MoH2Cp2 adsorbed on Mo(110) precovered with 11.4 H per nm², 1.75 nm² cell
functional: rev-vdW-DF2
remark: an adsorbate's ring lies on the surface, and has nearly left its metal; an adsorbed state may be short-lived
net Bader charge of the adsorbate: -1.13 e

AlH(CH3)2 adsorbed on Al/Sc-terminated Al3Sc(111) precovered with 2.5 (MeCp) per nm², in-plane cell area 2.03 nm²
functional: rev-vdW-DF2
remark: the surface itself rearranges; the layer rearranges into a higher form than its reference, and a lower one may exist; may include a further rebuilding of the surface
net Bader charge of the adsorbate: -0.35 e
work function change upon adsorption, ΔΦ: 0.10 eV
harmonic ν_max of the adsorbate: 3041 1/cm

CH₂CH₂I adsorbed on the (111) face of rhodium with an existing adlayer of 1.9 acac/nm², 1.57 nm² cell, acac: acetylacetonate
functional: rev-vdW-DF2
remark: an adsorbed state may be short-lived
net Bader charge of the adsorbate: 0.19 e
work function change upon adsorption, ΔΦ: -0.19 eV
harmonic ν_max of the adsorbate: 3057 1/cm

Ru(CO)/Al-terminated RuAl(100) with an O precoverage of 16.7 nm⁻², in-plane cell area 1.07 nm²
functional: rev-vdW-DF2
remark: the surface itself rearranges; the layer rearranges into a lower form than its reference; the layer has a lower arrangement that the search missed
net Bader charge of the adsorbate: -0.25 e
work function change upon adsorption, ΔΦ: -0.12 eV
harmonic ν_max of the adsorbate: 1944 1/cm

BH2 adsorbed on Ru(0001) precovered with 3.1 Me-amd per nm², 1.59 nm² cell, Me-amd: N,N'-dimethylacetamidinate
functional: rev-vdW-DF2
net Bader charge of the adsorbate: -0.27 e
work function change upon adsorption, ΔΦ: 0.10 eV
harmonic ν_max of the adsorbate: 2398 1/cm

TaCl₅ adsorbed on the N(CH₃)₂-precovered Si-terminated TaSi₂(101̄2) surface (3.9 N(CH₃)₂/nm²), in-plane cell area 1.53 nm²
functional: rev-vdW-DF2
net Bader charge of the adsorbate: -0.34 e
work function change upon adsorption, ΔΦ: 0.98 eV
harmonic ν_max of the adsorbate: 379 1/cm

H₂ on Co/Si-terminated CoSi(100) with 8.5 preadsorbed Cl atoms/nm², in-plane cell area 1.17 nm²
functional: rev-vdW-DF2
remark: the surface itself rearranges
net Bader charge of the adsorbate: 0.02 e
work function change upon adsorption, ΔΦ: 0.02 eV
harmonic ν_max of the adsorbate: 2965 1/cm

AlCl3 adsorbed on Al-terminated Al3Ti(110) precovered with 3.6 CH3CH(CH3)O per nm², 1.4 nm² cell
functional: rev-vdW-DF2
remark: the layer rearranges into a higher form than its reference, and a lower one may exist; an adsorbed state may be short-lived
net Bader charge of the adsorbate: -1.32 e
work function change upon adsorption, ΔΦ: 0.66 eV
harmonic ν_max of the adsorbate: 423 1/cm